Computed values

interstitial H near the interface of SiO2 on the polar faces of GaN, 4.8 Å into the GaN from interface 2, the N face, (000-1), of GaN against SiO2, bonded to 1 N at charge +1, bonded to 3 Ga at charge -1 by DFT-HSE06 (remark: one site in one model; a metastable level; this method missed its lab check) -> E(0/-1) − E$_{V}$, with E$_{V}$ of GaN 1.85 eV, trap level (0/-1) below E$_{C}$ of GaN 1.36 eV, 0/-1 trap level above the valence band edge of amorphous SiO$_{2}$ 2.93 eV, CTL (0/-1) depth below the a-SiO$_{2}$ CBM 4.55 eV
V_O defect in the interface region of Al$_{2}$O$_{3}$ on GaN(0001), Ga-face (0001) GaN/a-Al$_{2}$O$_{3}$ interface 1, site 4.8 Å into the Al$_{2}$O$_{3}$, bonded to 3 Al by TASK (remark: one site in one model; a lower structure may be missing; the same calculation in HSE06 missed its lab check) -> E(+2/0) − E$_{V}$, with E$_{V}$ of GaN 1.43 eV
interstitial H near the interface of pseudomorphic Al0.25Ga0.75N on GaN(0001), 2.7 Å into the GaN from interface 1, the Ga face, (0001), of GaN against Al0.25Ga0.75N, bonded to 1 Ga + 1 N at charge +1, bonded to 3 Ga at charge -1 by HISS (remark: one site in one model; the same calculation in HSE06 missed its lab check) -> E(+1/-1) − E$_{V}$, with E$_{V}$ of GaN 3.34 eV
N dangling bond (backed by three Ga) with O in place of the N near the interface of Al2SiO5 on GaN(0001), 1.2 Å from the Al$_{2}$SiO$_{5}$/N-face GaN(000$\bar{1}$) interface (interface 2), on the GaN side by TASK (remark: one site in one model; one charge is only metastable; the same calculation in HSE06 missed its lab check) -> E(+2/+1) − E$_{V}$, with E$_{V}$ of GaN -0.59 eV
an N vacancy near the interface of Si3N4 on the polar faces of GaN, 4.0 Å into the amorphous Si3N4 from interface 2, the N face, (000-1), of GaN against Si3N4, at a site bonded to 3 Si by HISS (remark: one site in one model; a metastable level in HSE06; not converged with the cell's size; the same calculation in HSE06 missed its lab check) -> E(+3/+2) − E$_{V}$, with E$_{V}$ of GaN 2.84 eV